Simulation summary

At the r²SCAN+rVV10 level, the band of the rock of CH3 bonded to N (the highest in wavenumber of 3 such; 2 modes per cell) at the reacting site after the step SiMe2(NMe2)2 → SiMe2(NMe2)* + NMe2* on bare ($\bar{1}$11) surface of monoclinic HfO$_{2}$ (simulation cell of 1.3 nm²) (remark: such values missed their lab check in r2SCAN+rVV10; the product may have lower forms) shows a lowest harmonic normal-mode frequency within the band of 1253 1/cm and a highest harmonic frequency in the band of 1260 1/cm.

At the LDA level, tetragonal (P42/nmc) Hf0.5Zr0.5O2 with Sc on 6.25% of the cation sites and P on 6.25% of the cation sites (stress-free, one quasi-random Hf14Zr14Sc2P2O64 cell) (remark: not checked against measurements; the tetragonal cell is distorted, and is tetragonal only on average; the cell is held, and may deform if free) shows a mean optical dielectric constant of 5.17.

According to B3LYP-D4/C-PCM, the second transition state in the aqueous cleavage of the Si-O bond of Si(OH)3-OH by HF (6 further explicit waters, etchant at 1 mol/L, associative path; at this point: H transfer) has a length of the Si–O bond to the leaving group of 1.793 angstrom and a magnitude of the imaginary vibrational frequency of 460 1/cm.

At the r²SCAN+rVV10//rev-vdW-DF2 level, the reaction ZrCl4(g) + 2 SiCl4(g) + 6 H2(g) → ZrSi2(s) + 12 HCl(g) (remark: this method missed its lab check, putting depositions too far uphill) shows a ΔE$_{rxn}$ (electronic) of 10.04 eV, a thermodynamic driving force as ΔG of reaction at 200 °C, each gas at 1 bar of 7.83 eV, a thermodynamic driving force as ΔG of reaction at 300 °C, each gas at 1 bar of 7.36 eV and a thermodynamic driving force as ΔG of reaction at 400 °C, each gas at 1 bar of 6.90 eV.

According to ωB97M-V/C-PCM//B3LYP-D4, the aqueous cleavage of the V-O bond of VO(OH)2-OVO(OH)2 (a cluster model of V2O5) by water (3 further explicit waters, in pure water, hydrolysis) (remark: this method missed its lab check; the metal has fewer neighbors than in many solids, so may react far more easily than its film; the metal may hold too few waters; ωB97M-V's barriers on metals are below measured ones; forms with a further bridge, which can be much lower, were left out) has a ΔG‡ at 25 °C (maximum rise in G from the reactants or any prior minimum) of 50.4 kJ mol⁻¹ and a per-bond log10 TST rate (rate in s⁻¹) in water alone at T = 25 °C of 4.0.

According to HSE06 on r²SCAN geometries, an O atom (bonded to 1 Ga and 2 Zn; 2.90 Å from the defect) at interstitial H (charge -1; as H on metal; nearest metals Ga at 1.6 Å, Zn at 2.9 Å, Zn at 3.1 Å, Ga at 3.2 Å and Zn at 3.4 Å) in amorphous GaZnO_x (Ga/Zn = 1/2) (remark: such values missed their lab check; a learned potential made the glass; usually not the lowest form at this charge) has a ¹⁷O NMR quadrupolar coupling parameter C_Q of 5.62 MHz.

At the HSE06 + one-dimensional multiphonon theory level, a manganese substitutional on magnesium in B1 MgO (overall spin moment 3 μB when the defect charge is +2, 4 μB when it is +1) (remark: the carrier changes its orbital on the way; other routes probably dominate; such values missed their lab check badly, and real capture can be far faster) shows a direct MPE hole capture cross section at 300 K (initial charge +1) of 1.5e-22 cm², a direct MPE hole capture cross section at 150 K (initial charge +1) of 2e-23 cm², a direct MPE hole capture cross section at 450 K (initial charge +1) of 3.4e-22 cm², a hole trapping coefficient at 300 K via direct multiphonon emission, trap charge state +1 prior to capture of 1.1e-15 cm³/s and a thermal activation energy of σ$_{p}$ near 300 K, hole capture by the defect in charge state +1 of 0.06 eV.

According to DLPNO-CCSD(T)/CBS//B3LYP-D4 plus ωB97M-V/SMD solvation, the aqueous cleavage of the Si-O bond of SiH(SiH3)2-OH (a cluster model of silicon) by water (3 further explicit waters, in pure water, associative path) (remark: this method missed its lab check; in ωB97M-V/SMD it lies below a neighboring minimum, so is no barrier from that side) has a relative Gibbs free energy of TS1 (Si-O bond forming and 2 H transfers, 25 °C, separated reactants set to zero) of 103.2 kJ mol⁻¹ and a ΔG of TS2 vs. separated reactants (H transfer, 25 °C) of 101.0 kJ mol⁻¹.

At the rev-vdW-DF2 level, the reaction MoH2(EtCp)2* + O* → MoH2(EtCp)* + cyclo[C(CH2CH3)(O)CHCHCHCH]* on Mo(110) precovered with 9.1 O per nm² (A = 1.75 nm²) (remark: the barrier may be too low, as DFT didn't follow the whole path; DFT didn't follow the whole path) shows a Mo-C bond length in the transition state (breaking bond) of 2.95 angstrom, a d$_{TS}$(C-O), forming bond of 1.50 angstrom, an imaginary frequency of the transition state (magnitude, rigid slab) of 52 1/cm, a net Bader charge of the adsorbate at the transition state of -1.69 e and a zero-point vibrational energy correction to the forward reaction barrier of 0.07 eV.

According to LAK ΔSCF on r²SCAN geometries, a Zn atom (with a share of the trapped electrons; neighbours O at 1.95, 1.96 and 2.01 Å; nearest metal In at 2.65 Å; 2.09 Å from the defect) at an O vacancy (charge 0; the missing O was bonded to 2 In and 2 Zn; nearest metals In at 1.7 Å, Zn at 2.1 Å, Zn at 2.4 Å, In at 2.6 Å and Zn at 3.2 Å) in amorphous InZnO_x (In/Zn = 1/2) (remark: not checked against measurements; a learned potential made the glass; it may ionize in a larger cell) has a core-electron binding energy shift ΔCEBE of Zn 2p from the Zn mean in the defect-free film of -0.28 eV.

At the BEEF-vdW on rescaled rev-vdW-DF2 geometries level, outward migration of atomic silicon at the aluminum-terminated (110) surface of Al$_{3}$Ti (Si areal density 1.4 nm⁻², from the energetically preferred site 2.15–5 Å below the surface to that in the top 2.15 Å) (remark: not checked against measurements; metastable, as a structure with a displaced host atom lies over 1 eV lower; the saddle leads to a state with a displaced host atom; not the effective barrier, as the route passes a lower minimum that would trap the atom) shows a transition-state energy relative to the initial state, excluding zero-point energy of 0.88 eV.

According to HSE06, Au on Bi's site in Aurivillius-phase SrBi2Ta2O9 (Cmc21) (with the pure elements as reservoirs) (remark: not checked against measurements) has an E$_{form}$ at the VBM (q = -2) of 8.78 eV.

According to HSE06 on r²SCAN+rVV10 geometries, wurtzite GaN co-doped with Be (12.5% of cation sites) and Ge (12.5% of cation sites) (stress-free, single Ga$_{36}$Be$_{6}$Ge$_{6}$N$_{48}$ special quasirandom structure, lowest-barrier path found without constraints for polarization reversal in 48 formula units) (remark: not checked against measurements) has an energy barrier for polarization reversal of 92.1 meV per formula unit.

According to PBEsol on r²SCAN geometries, solute Os atoms in Rh (Fm$\bar{3}$m) (remark: the same calculation in r2SCAN missed its lab check on differences between solutes) has an equilibrium activation enthalpy of vacancy-assisted diffusion, with its most stable site as the zero of energy of 4.92 eV.

According to HSE06 on r²SCAN geometries, an In atom (bonded to 6 O; 3.41 Å from the defect) at interstitial H (charge +1; as a hydroxyl; nearest metals In at 2.5 Å, In at 2.6 Å, In at 2.7 Å, In at 2.7 Å and Ga at 3.2 Å) in amorphous In-Ga oxide (In:Ga = 2:1) (remark: such values missed their lab check, which had only other elements; a learned potential made the glass) has a quadrupole coupling constant C_Q of ¹¹⁵In of 325 MHz.

According to r2SCAN, an O atom (bonded to 2 In and 1 Zn; 2.70 Å from the defect) at an O vacancy holding two H (charge 0; as two H on metals; the missing O was bonded to 2 In and 2 Zn; nearest metals Zn at 2.0 Å, In at 2.1 Å, Zn at 2.5 Å, In at 2.7 Å and In at 3.4 Å) in amorphous InZnO_x (In/Zn = 1/1) (remark: such values missed their lab check; a learned potential made the glass; the structure isn't a minimum in HSE06) has a ¹⁷O NMR quadrupolar coupling parameter C_Q of 3.89 MHz and a quadrupolar asymmetry parameter η$_{Q}$ of 0.43.